{"formula": "BiO2", "sg": "P42/mnm", "case": "started as Imma", "xc": "MACE-MPA-0 (machine-learned potential)", "E − E_fluorite [meV per atom]": -81.72}
{"formula": "anatase hafnium(IV) oxide", "xc": "WC", "remark": "doubtful: it includes the strain energy of another functional's geometry", "E − E_fluorite [meV per atom]": -26.93}
{"formula": "CeO2", "sg": "P42/mnm", "xc": "PBE", "E − E_fluorite [meV per atom]": 120.3}
{"formula": "polar orthorhombic zirconium(IV) oxide", "xc": "LDA", "remark": "doubtful: it includes the strain energy of another functional's geometry", "E − E_fluorite [meV per atom]": -18.40}